Calculated properties

CCSD(T)//PBE0-D3(BJ) predicts that the gas-phase reaction CH3N(CH3)CH2CHCH2 → CH3N(CH3)CHCHCH2 + H (remark: not checked against measurements) has a reaction enthalpy at 298 K of 332.6 kJ/mol. PW6B95-D3(BJ)//ωB97X-D3(BJ) gives the gas-phase protolysis SiH2Cl2 + (CH3)2NNH2 → SiH2ClNHN(CH3)2 + HCl an enthalpy of reaction at 298 K of 23.9 kJ/mol. ωB97M-V//ωB97X-D3(BJ) predicts that the gas-phase oxidative addition (OA) step [Ir(acac)(CO)₂] + Si₂H₆ → [Ir(SiH₃)₂(acac)(CO)₂] (acac: acetylacetonate) (remark: this method missed its lab check on transition metals' reaction enthalpies) has an enthalpy of reaction at 298 K of -80.2 kJ/mol, a reaction free energy ΔG at 100 °C and 1 bar of -22.2 kJ/mol, a reaction free energy ΔG at 200 °C and 1 bar of -5.9 kJ/mol, a reaction free energy ΔG at 300 °C and 1 bar of 10.3 kJ/mol and a reaction free energy ΔG at 400 °C and 1 bar of 26.5 kJ/mol. r2SCAN+rVV10//PBE0-D3(BJ) gives the gas-phase reaction SiI3N(CH3)2 → CH3NCH2 + SiHI3 (remark: not checked against measurements) a reaction enthalpy at 298 K of 167.9 kJ/mol. ωB97M-V//ωB97X-D3(BJ) gives the gas-phase ligand exchange Nb((CH3)3CN)(N(CH3)2)3 + SiH2Cl2 → Nb((CH3)3CN)(N(CH3)2)2Cl + SiH2ClN(CH3)2 (remark: not checked against measurements) an enthalpy of reaction at 298 K of -78.5 kJ/mol, a reaction free energy ΔG at 100 °C and 1 bar of -84.0 kJ/mol, a reaction free energy ΔG at 200 °C and 1 bar of -85.1 kJ/mol, a reaction free energy ΔG at 300 °C and 1 bar of -86.2 kJ/mol and a reaction free energy ΔG at 400 °C and 1 bar of -87.2 kJ/mol. ωB97M(2)//PBE0-D3(BJ) gives the gas-phase reaction GaCl2(NEt2) → GaHCl2 + EtN=CHMe (remark: not checked against measurements) a reaction enthalpy at 298 K of 114.4 kJ/mol. ωB97M-V//PBE0-D3(BJ) gives the gas-phase reaction Zn(NEt2)2 + H2S → Zn(NEt2)(SH) + HNEt2 (remark: not checked against measurements) a reaction enthalpy at 298 K of -72.4 kJ/mol, a reaction free energy at 298 K and 1 bar of -84 kJ/mol, a reaction free energy at 500 K and 1 bar of -93 kJ/mol and a reaction free energy at 700 K and 1 bar of -102 kJ/mol. PBE0-D3(BJ)//ωB97X-D3(BJ) gives the silyl-transfer reaction In(CH₃)₃ + SiH₄ → In(SiH₃)(CH₃)₂ + CH₄ in the gas phase (remark: not checked against measurements) an enthalpy of reaction at 298 K of -57.0 kJ/mol. PBE0-D3(BJ) predicts that the gas-phase reaction Al(N(CH3)2)2F → Al(N(CH3)2)2 + F (remark: not checked against measurements) has a reaction enthalpy at 298 K of 638.5 kJ/mol and a reaction entropy ΔS at T = 298 K and p = 1 bar of 139 J/(mol K). optB88-vdW//PBE0-D3(BJ) gives the gas-phase reaction CH3CHCHN(CH3)CH3 → HN(CH3)2 + CH3CCH (remark: not checked against measurements) a reaction enthalpy at 298 K of 152.1 kJ/mol. r2SCAN+rVV10//PBE0-D3(BJ) gives the gas-phase reaction Co(CO)3(NO) → Co(CO)3 + NO (remark: not checked against measurements) a reaction enthalpy at 298 K of 266.0 kJ/mol. CCSD(T)//ωB97X-D3(BJ) predicts that the gas-phase ligand exchange Si(OCH3)4 + Al(CH3)3 → Si(CH3)(OCH3)3 + Al(CH3O)(CH3)2 (remark: not checked against measurements) has an enthalpy of reaction at 298 K of -28.7 kJ/mol. ωB97M(2)//PBE0-D3(BJ) gives the gas-phase reaction Mo(OEt)4 → MoH(OEt)3 + MeCHO (remark: not checked against measurements) a reaction enthalpy at 298 K of 124.5 kJ/mol. CCSD(T)//PBE0-D3(BJ) predicts that the gas-phase reaction WOI3 → WOI2 + I (remark: not checked against measurements) has a reaction enthalpy at 298 K of 240.9 kJ/mol. ωB97M-V//PBE0-D3(BJ) predicts that the gas-phase reaction Si3H8 + H2O → SiH(SiH3)2(OH) + H2 has a reaction enthalpy at 298 K of -55.8 kJ/mol, a reaction free energy at 298 K and 1 bar of -51 kJ/mol, a reaction free energy at 500 K and 1 bar of -49 kJ/mol and a reaction free energy at 700 K and 1 bar of -47 kJ/mol. ωB97M(2)//PBE0-D3(BJ) gives the gas-phase reaction SiH3(OCH2CF3) → SiH2 + CF3CH2OH (remark: not checked against measurements) a reaction enthalpy at 298 K of 309.0 kJ/mol.